First-principles data

## Li5PS (P4/mmm), [001] axis strained by +1.6%, remaining dimensions unchanged
r2SCAN+D3(BJ)-ATM results
ΔE vs. the undeformed cell: 0.845 meV per atom
uniaxial stress (tension positive): 1.217 GPa